At the revPBE level, r-TiAl<sub>2</sub> shows a density of electronic states g(E) within roughly 0.4 eV on either side of the Fermi level of 0.435 states/eV per atom.
At the rev-vdW-DF2 level, a sheet of Ge2SSe (P21/m) (2 layers) shows an avg. NN distance r<sub>NN</sub> of 2.478 Å, a z<sub>max</sub> − z<sub>min</sub> of the atomic positions of 8.169 Å and an average spacing between neighboring layers of 5.476 Å.
At the PET-OMAD-S (machine-learned potential) level, Al10As2Sb3P5 (Pm) shows an incompressibility of 68 GPa.
At the PBE level, the (1 0 0) face of TiTaS<sub>2</sub> (Imm2, No. 44) (8.2 Å slab) shows a density of electronic states g(E) within roughly 0.2 eV on either side of the Fermi level of 0.815 states/eV per atom.
According to PBEsol, rock-salt LaSb (Fm-3m) has a density of electronic states g(E) within roughly 0.4 eV on either side of the Fermi level of 0.181 states/eV per atom.
At the PBE level, a neutral indium self-interstitial in Nb<sub>2</sub>InC MAX phase (32-site supercell) shows a maximum change in position of a host atom of 0.920 Å.
According to PBEsol, Ag<sub>4</sub>BrCl<sub>3</sub> (Pm-3m, No. 221) has a static dielectric constant ε<sub>0</sub> of 13.3.
At the AM05 level, a neutral gallium vacancy (4-fold site) in β-Ga<sub>2</sub>O<sub>3</sub> (C2/m, No. 12) (30-site supercell) shows a cell spin magnetic moment of 3 Bohr magnetons and a max. atomic spin moment m<sub>s</sub> of 0.788 Bohr magnetons.
According to PBE+D3(BJ), SbAsO<sub>4</sub> (P2<sub>1</sub>/m, No. 11) (remark: doubtful) has an average distance from As to its 4 nearest neighbors of 1.722 Å.
At the HSEsol level, the (11-20) face of Hg<sub>2</sub>ZnS<sub>2</sub>Se (P3m1, No. 156) (8.3 Å slab) shows a calculated lowest direct band-gap energy E<sub>dir</sub> of 1.726 eV.
At the PBE+D4 level, a freestanding sheet of Sb<sub>2</sub>Se<sub>2</sub>Te (R-3m, No. 166) (2 ML) shows an ionization potential of 5.07 eV.
According to HSE06, the (0 0 1) face of NaSb (P2<sub>1</sub>/c, No. 14) (16.4 Å slab) has an ionization potential of 3.82 eV.
According to SevenNet-l3i5 (machine-learned potential), InGa4As5 (Imm2) has a G<sub>VRH</sub> of 28.42 GPa, an E<sub>Hill</sub> of 73.03 GPa, a Poisson's ratio ν<sub>H</sub> in the Hill approximation of 0.285, an estimated Vickers hardness (empirical correlation) of 4.291 GPa, a v<sub>L</sub> (polycrystal) of 4.294 km s⁻¹ and a transverse acoustic velocity v<sub>T</sub> in polycrystalline form of 2.355 km s⁻¹.
At the PBEsol level, an oxygen substitutional on carbon in Zr<sub>2</sub>CN (R-3m, No. 166) (on 1 of 7 sublattice sites) shows a substitution energy of -3.78 eV.
At the PBEsol level, the (110) surface of rock-salt ZrN (Fm-3m) (4.8 Å film) shows an avg. NN distance r<sub>NN</sub> of 2.208 Å, a slab thickness between the outermost nuclei of 3.078 Å and a minimum distance between any two atoms of 2.190 Å.
According to r2SCAN, Na3LiCu4O4 (Imm2) has a calculated VBM–CBM gap of 1.74 eV.
According to Stillinger-Weber (force field), Hg3Zn2SeTe4 (R3m) has an elastic tensor component C<sub>44</sub> of 15.67 GPa.
According to HSE06, the (11-20) face of GaAl<sub>4</sub>As<sub>3</sub>Sb<sub>2</sub> (R3m, No. 160) (4.2 Å slab) has a calculated lowest direct band-gap energy E<sub>dir</sub> of 2.497 eV.
At the rev-vdW-DF2 level, an iron substitutional on nickel in NiTeSe (P3m1, No. 156) (on 1 of 9 sublattice sites) shows a density of electronic states g(E) within roughly 0.4 eV on either side of the Fermi level of 0.556 states/eV per atom, a spin polarisation near the Fermi level of -7.22 % and a max. atomic spin moment m<sub>s</sub> of 0.567 Bohr magnetons.
According to PBE, the (11-20) face of InGa<sub>2</sub>SbAs<sub>2</sub> (P3m1, No. 156) (4.3 Å slab) has an avg. NN distance r<sub>NN</sub> of 2.510 Å, a slab thickness between the outermost nuclei of 2.939 Å and a minimum distance between any two atoms of 2.437 Å.
At the PBE+D3(BJ) level, Sn substituting for Al (site 2 of 3) in GaAl3O6 (R3) (8.33% Sn) shows a max. atomic spin moment m<sub>s</sub> of 0.695 Bohr magnetons.
Experiment gives GaSe (phase not stated) an electron affinity of 3.35 eV. At the PBE+D4 level, a freestanding sheet of beta-GaSe (3 ML) shows an electron affinity of 4.00 eV.
According to r2SCAN+rVV10, Fe3NiB4 (Pmn21) has a calculated VBM–CBM gap of 0.00 eV.
According to MS2, a boron substitutional on carbon (site 3 of 4) in GeSi<sub>4</sub>C<sub>4</sub>Sn (R3m, No. 160) (25% B substitution) has a density of electronic states g(E) within roughly 0.4 eV on either side of the Fermi level of 0.118 states/eV per atom.